Computed values

Q: What does HSE06 give for Ba₄GeSiTe₈ (space group Pm)?
A: The Ba₂SiTe₄–Ba₂GeTe₄ mixing energy (P21/m endmembers as reference) is 0.466 meV per atom.